| compound | space group | method | result |
|---|---|---|---|
| Fe3Pt5 | C2/c | r²SCAN | shortest Fe–Pt distance 2.62 angstrom |
| cubic ScZr3N | Pm-3m, no. 221 | r²SCAN | shortest Zr–N distance 2.28 angstrom; shortest Sc–Zr distance 3.23 angstrom |
| rhombohedral Na2RuTeO6 | R3, no. 146 | r²SCAN | shortest Te–O distance 1.94 angstrom; shortest Ru–O distance 2.00 angstrom; shortest Na–O distance 2.29 angstrom |
| tetragonal BaAg2Se2 | I4_1/amd, no. 141 | r²SCAN+rVV10 | shortest Ag–Se distance 2.49 angstrom; shortest Ba–Se distance 3.22 angstrom |
| tetragonal Ti2AuAl | P4/mmm, no. 123 | r²SCAN | shortest Au–Al distance 2.78 angstrom; distance between nearest titanium atoms 2.78 angstrom |
| SrSnI4 | C2/m | r²SCAN+rVV10 | shortest Sn–I distance 3.18 angstrom; shortest Sr–I distance 3.26 angstrom |
| Ta3Rh | Pm-3n | r²SCAN | distance between nearest tantalum atoms 2.57 angstrom; shortest Ta–Rh distance 2.87 angstrom |
| Na2TiSi4O11·2H2O | P21/c | r²SCAN | shortest H–O distance 0.97 angstrom; shortest Si–O distance 1.60 angstrom; shortest Ti–O distance 1.93 angstrom; shortest Na–O distance 2.29 angstrom |
| monoclinic Y5As4Te | C2/m, no. 12 | r²SCAN+rVV10 | shortest Y–As distance 2.84 angstrom; shortest Y–Te distance 3.06 angstrom |
| TaIBr3 | Immm | r²SCAN+rVV10 | shortest Ta–Br distance 2.46 angstrom; shortest Ta–I distance 2.90 angstrom |
| trigonal Na6Hg3F14 | P3, no. 143 | r²SCAN | shortest Hg–F distance 2.07 angstrom; shortest Na–F distance 2.16 angstrom |
| CsI | Fm-3m | r²SCAN+rVV10 | shortest Cs–I distance 3.84 angstrom |
| monoclinic La2Co2Si2C | C2/m, no. 12 | r²SCAN | shortest Co–C distance 1.78 angstrom; shortest Co–Si distance 2.28 angstrom; shortest La–C distance 2.74 angstrom |
| hexagonal Ca2Pt6Si3 | P-62m, no. 189 | r²SCAN | shortest Pt–Si distance 2.33 angstrom; shortest Ca–Pt distance 2.96 angstrom |
| cubic Hf3Cu | Pm-3n, no. 223 | r²SCAN | distance between nearest hafnium atoms 2.68 angstrom; shortest Hf–Cu distance 3.00 angstrom |
| tetragonal Mg4Cu3Ag | P4/mmm, no. 123 | r²SCAN | shortest Mg–Cu distance 2.71 angstrom; shortest Mg–Ag distance 2.78 angstrom |